Calculated properties

PBEsol + non-self-consistent spin-orbit coupling on rescaled r2SCAN geometries predicts that a freestanding 0.65-nm-diameter nanowire oriented along the [0001] direction of hexagonal NbSi2 [P6222, No. 180] (15 atoms/cell, cell formula Nb5Si10) (remark: partly reconstructed from the ideal cut) has a N(E_F) of 0.370 states/(eV atom). HSE06 (partly with r2SCAN force constants) + T-matrix and Boltzmann transport gives Cd on Zn's site in wurtzite ZnO [P63mc] (neutral, 1e20 defects/cm³, 300 K, relaxation-time approximation) (remark: the same calculation in r2SCAN missed its lab check) a ν at 50% cumulative κ_L of 1.8 THz and a phonon mean free path ℓ at which the normalised accumulated κ is 50% of 120 nm. transition-state theory on HSE06-D3(BJ)//r2SCAN+rVV10 gives the reaction O-H* + Ru(tmm)(CO)3 → O-Ru(CO)3(tmm·H)* (Ru(tmm)(CO)3 = tricarbonyl(trimethylenemethane)ruthenium) at a full inhibitor layer of (dimethylamino)trimethylsilane (bound by SiMe3(NMe2) + H* → SiC3H9* + C2H7N; 3.0 per nm²), less one molecule per cell, on hydroxylated monoclinic ZrO2(-111) with 4.5 bridging OH nm⁻² (A = 1.33 nm², P = 10 Pa) (remark: not checked against measurements; the product can fall back, so it assumes a further step that takes 1 s; with estimated vibrations) a log10(net TOF / s⁻¹) at 150 °C, without competing reactions of -13.1, a log10(net TOF / s⁻¹) at 250 °C, without competing reactions of -13.2 and a log10(net TOF / s⁻¹) at 350 °C, without competing reactions of -13.2. RPBE//rev-vdW-DF2 predicts that an adlayer of atomic B on Co(0001) (0.85 nm² cell) (remark: not checked against measurements; may be far too high, as forms that rebuild the surface were set aside) has an average formation energy per adsorbate at a coverage of 9.4 nm⁻², relative to gas-phase BH3 and H2 of -0.83 eV. HSE06-D3(BJ)//r2SCAN+rVV10 predicts that the etch step (*Ge)2(*GeCl)SiCl + Cl(g) → (*Ge)2SiCl2 + *GeCl• (Cl• breaking the Si-Ge dimer bond, from the Si side; Ge in place of three of the site's Si neighbours) on Si(100)-(2×1), with one Cl on each dimer atom (1.18 nm² cell) (remark: this method missed its lab check on barriers; a structure isn't fully relaxed; its electronic state is in doubt; other bonds change too; semilocal DFT tends to lower or remove radicals' barriers; the etchant has already bound at the start; the saddle may be that of another motion) has a barrier height above an intermediate of 0.50 eV. r2SCAN gives an O atom (bonded to 1 Ga and 3 Zn; to 1 In, 1 Ga and 2 Zn without the defect; 2.79 Å from the defect) at an O vacancy (charge +2; the missing O was bonded to 1 In, 1 Ga and 1 Zn; nearest metals Ga at 1.9 Å, In at 2.1 Å, Zn at 2.3 Å, Zn at 3.2 Å and Zn at 3.3 Å) in a-InGaZnO (In:Ga:Zn = 1:1:4) (remark: such values missed their lab check; a learned potential made the glass; includes a lasting rearrangement of the glass) a nuclear quadrupole coupling constant C_Q of ¹⁷O of 2.08 MHz and a η (EFG) of 0.48. transition-state theory on optB88-vdW//r2SCAN+rVV10 predicts that the reaction O-H* + HfCp2Me2 → O-Hf(C5H5)Me2* + CpH (HfCp2Me2 = bis(cyclopentadienyl)dimethylhafnium) on a-SiO2 with an OH site density of 4.1 sites/nm² (A = 1.45 nm², P = 10 Pa) (remark: r2SCAN+rVV10 missed its lab check on sticking probabilities; one patch of a glass that a learned potential made; the saddle may be that of another motion; the slab has a lower form; with estimated vibrations) has a log10(net TOF / s⁻¹) at 150 °C, without competing reactions of -6.5, a log10(net TOF / s⁻¹) at 250 °C, without competing reactions of -4.2, a log10(net TOF / s⁻¹) at 350 °C, without competing reactions of -3.8 and a log10(net TOF / s⁻¹) at 450 °C, without competing reactions of -3.5. r2SCAN with semicore states predicts that an O atom (bonded to 1 In and 3 Zn at 1.98 to 2.17 Å) in a-InGaZnO (In:Ga:Zn = 3:1:1) (defect-free, melt-quenched sample 4) (remark: such values missed their lab check; a learned potential made the glass) has a nuclear quadrupole coupling constant C_Q of ¹⁷O of 2.26 MHz. ωB97M-V//ωB97X-D3(BJ) gives the gas-phase dissociation AlH2Et⁺ → AlH2⁺ + C2H5 (remark: not checked against measurements) a ΔE_diss(0 K) of 1.40 eV. LDA + Kubo-Greenwood on PBEsol geometries gives randomly distributed Ti vacancies in tetragonal Al3Ti [I4/mmm, No. 139] (tetragonal D022, Ti-site defect fraction 12%, equivalent to 3.1 in every 100 lattice sites, static atoms, orientationally averaged) (remark: not checked against measurements) an electrical resistivity in the T → 0 limit of 110 micro-ohm cm and a residual electrical resistivity normalized by defect concentration of 35 μΩ cm per % of sites. optB88-vdW//r2SCAN+rVV10 predicts that methylsilane adsorbed on a-Al2O3 with an OH site density of 7.2 sites/nm² (simulation cell cross-section 1.11 nm²) (remark: not checked against measurements; includes a surface proton's move; one patch of a glass that a learned potential made; the slab has a lower form) has an adsorption energy of the intact molecule, negative when bound of -0.59 eV. ωB97M-V/C-PCM//B3LYP-D4 predicts that the aqueous cleavage of the Si-N bond of Si(NHSiH3)F2-NHSiH3 (a cluster model of silicon nitride) by F⁻ (3 further explicit waters, etchant at 1 mol/L, associative path) (remark: this method missed its lab check; ωB97M-V's Si-N barriers are far below those from measured etch rates) has a Gibbs free energy barrier at 25 °C (largest rise from the reactants or any preceding minimum, including off-path minima) of 60.3 kJ mol⁻¹ and a lg(k/s⁻¹) per bond from Eyring theory at 25 °C and c(etchant) = 1 mol/L of 2.2. r2SCAN gives oxygen interstitial defect in amorphous In-Ga-Zn oxide of metal composition In:Ga:Zn = 2:1:3 (averaged over sites) (remark: a learned potential made the glass; not checked against measurements, and a related check on crystals missed; the RPA puts such levels lower in energy) a (0/2-) transition level below the conduction band of 0.63 eV. ωB97X-D3(BJ) gives the gas-phase ligand exchange Rh(acac)(cod) + Zn(C2H5)2 → Rh(C2H5)(cod) + Zn(C2H5)(acac) (acac: acetylacetonate, cod: 1,5-cyclooctadiene) an internuclear separation of the reacting Rh–O bond in the first reactant of 2.05 angstrom, a BO_Mayer(Rh–O) of the reacting bond in reactant 1 of 0.70, a q_Hirshfeld(Rh) in the first reactant of 0.34 e, a length of the reacting Zn–C bond in the second reactant of 1.96 angstrom, a Mayer bond order (MBO) of the reactive Zn–C bond in the second reactant of 0.97 and a Zn Hirshfeld charge (reactant 2) of 0.48 e. r2SCAN predicts that CaF2 [Fm-3m] (fluorite-type structure, in tension along [110], other stresses relaxed) has a true tensile stress at 1% strain of 1.00 GPa, a true tensile stress at 2.5% strain of 2.47 GPa, a true tensile stress at 5% strain of 4.75 GPa, a true tensile stress at 7.5% strain of 6.73 GPa and a true tensile stress at 10% strain of 8.42 GPa. B2GP-PLYP-D3(BJ)//ωB97X-D3(BJ) gives O⁻ formation from gaseous RuOCl4 by electron-induced ion-pair dissociation, leaving RuCl4⁺ (remark: not checked against measurements) a thermochemical threshold at 0 K of 11.82 eV.